Ge1 Rh1 Sc2 Si1 [No. 12], (001) facet, film thickness 8.4 Å
functional: r2SCAN meta-GGA
WF: 3.66 eV

Co6 Nb1 Ta6 [No. 166], (10-11) facet, film thickness 4.2 Å
functional: r2SCAN meta-GGA
remark: doubtful
surface energy γ: 3.03 J m-2